Calculated properties

transition-state theory on r2SCAN+rVV10 run on low-density non-crystalline SiO2, one H2O molecule, at the bottleneck of one simulation cell, centered 3.02 Å from the nearest atom of the unperturbed glass, shortest guest–host contact H···O 2.19 Å (remark: not checked against measurements; the glass is a bond-switching model; may hold only below about 10^5 Pa; what the saddle joins is unconfirmed; a lower path may be missing; the top is approximate, as no saddle converged; uncertain by an order of magnitude or more; a real film may be far more permeable) finished: log10 of that cell's dilute-gas permeability in mol/(m s Pa) at 25 °C = -10.7